| Crystal | Symmetry | System | Functional | Remark | Result |
|---|---|---|---|---|---|
| VIr2Al8 | Immm, no. 71 | - | r2SCAN | - | mass per unit volume 6.60 g/cc; formation energy ΔEcp relative to the most competing phases 10 meV per atom; cohesive energy (E_coh) 4.97 eV per atom; DOS(EF) 0.14 per eV per atom |
| CuZn2GaS4 | I-42m, no. 121 | (001) surface | r2SCAN | - | surface formation energy 0.77 J/m² |
| LuFe2BC | Cmcm, no. 63 | (110) surface | r2SCAN | - | work function φ 2.97 eV |
| Zr2N | P42/mnm | - | r2SCAN | - | elastic shear modulus 71 GPa; Young's modulus E 190 GPa |
| Fe64PdSi63 | Pm-3m, no. 221 | - | r2SCAN | - | V/N 10.2 Å³ per atom |
| Ca2Rh3Zn | R-3m, no. 166 | (01-12) surface | RPBE | - | adsorption energy of intact N2 (RPBE) -0.91 eV |
| Sr3Fe2O5 | Immm, no. 71 | (001) surface | r2SCAN+U | with the H2O split | E_ads (H2O, metal/metalloid ion site) -1.27 eV; adsorption energy difference (CO minus H2O) at a metal or metalloid cation site 0.96 eV |
| Mg2Zr | I4/mmm, no. 139 | (001) surface | r2SCAN | - | surface formation energy 0.74 J/m² |
| Tc3Ni9Ga3Al | P4/mmm, no. 123 | - | r2SCAN | - | elastic shear modulus 74 GPa; Young's modulus E 198 GPa |
| Pb3As2 | R-3m, no. 166 | (0001) surface | r2SCAN+rVV10 | - | work function φ 3.48 eV |
| Rh3Zn2Sb | P-3m1 | - | r2SCAN | - | elastic shear modulus 49 GPa; Young's modulus E 134 GPa |
| Ag16Cu8NiO4(PO4)7 | P1, no. 1 | - | r2SCAN | - | mass per unit volume 6.16 g/cc; cohesive energy (E_coh) 4.22 eV per atom |